Calculated properties

We ran LDA on an iodine dopant on a sulfur site ($\mathrm{I_{S}}$) in a sheet of titanium disulfide (1 in 24) (remark: doubtful: it includes the strain energy of another functional's geometry) and found that its substitution energy E$_{sub}$ is -0.06 eV.
We ran PBEsol on K substituting for Tl in TlPF6 [R-3m] (1 in 4) and found that its substitution energy E$_{sub}$ is -2.45 eV.
We ran r2SCAN+rVV10 on a molybdenum dopant on an indium site ($\mathrm{Mo_{In}}$) in rh-indium oxide (1 in 16) and found that its substitution energy E$_{sub}$ is 0.75 eV.
We ran PET-OMat-S (machine-learned potential) on a chlorine dopant on a sulfur site ($\mathrm{Cl_{S}}$) (site 2 of 4) in a sheet of Sn$_3$S$_4$Se$_2$ (1 in 12) and found that its substitution energy E$_{sub}$ is -0.88 eV.
We ran r2SCAN+rVV10 on vanadium on the molybdenum site (site 1 of 3) in molybdenum rhenium sulfide (Mo3ReS8) [Pmm2] (on 1 of 6 sublattice sites) and found that its substitution energy E$_{sub}$ is -0.55 eV.
When an antimony dopant on a zinc site ($\mathrm{Sb_{Zn}}$) in defect chalcopyrite zinc thiogallate [I-4] (1 in 5) is calculated with PBEsol, the substitution energy E$_{sub}$ is 3.50 eV.
We ran PBEsol on Li substituting for Cu in HgBa2CuO4 [P4/mmm] (1 in 4) and found that its substitution energy E$_{sub}$ is -2.02 eV.
When a bismuth dopant on a selenium site ($\mathrm{Bi_{Se}}$) (next to 3 Ge) in GeSb$_2$Se$_4$ [R3m] (1 in 16) is calculated with r²SCAN (remark: doubtful: it includes the strain energy of another functional's geometry), the substitution energy E$_{sub}$ is 1.13 eV.
When Si substituting for Al in Mg2AlIn [P2/m] (1 in 8) is calculated with PBEsol, the substitution energy E$_{sub}$ is 0.26 eV.
We ran PBE on a sodium dopant on a barium site ($\mathrm{Na_{Ba}}$) in BaCaF$_4$ [R-3m] (1 in 4) and found that its substitution energy E$_{sub}$ is 6.13 eV.
When an arsenic dopant on a tellurium site ($\mathrm{As_{Te}}$) in Hg$_4$Te$_3$S [P-43m] (1 in 12) is calculated with PBE+D3 (remark: doubtful: it includes the strain energy of another functional's geometry), the substitution energy E$_{sub}$ is 0.72 eV.
We ran PBEsol on a silver dopant on a platinum site ($\mathrm{Ag_{Pt}}$) (site 3 of 4) in Pt$_2$PbO$_4$ [P-1] (1 in 8) and found that its substitution energy E$_{sub}$ is 1.07 eV.
We ran SevenNet-l3i5 (machine-learned potential) on a fluorine dopant on an oxygen site ($\mathrm{F_{O}}$) (6-fold site) in Ba$_3$SrNb$_2$O$_9$ [P-3m1] (1 in 18) and found that its substitution energy E$_{sub}$ is -0.64 eV.
We ran PBE on a germanium dopant on an aluminum site ($\mathrm{Ge_{Al}}$) (next to 1 As and 3 Sb) in Al$_3$Sb$_2$As [P3m1] (1 in 12) and found that its substitution energy E$_{sub}$ is 1.12 eV.
We ran r²SCAN on a tantalum dopant on a zirconium site ($\mathrm{Ta_{Zr}}$) in ZrTiSi$_4$ [F222] (1 in 6) and found that its substitution energy E$_{sub}$ is -0.02 eV.
When a copper dopant on a lead site ($\mathrm{Cu_{Pb}}$) (site 2 of 2) in Pb$_3$ZrTi$_2$O$_9$ [Pmm2] (1 in 6) is calculated with LDA (remark: doubtful: it includes the strain energy of another functional's geometry), the substitution energy E$_{sub}$ is 2.33 eV.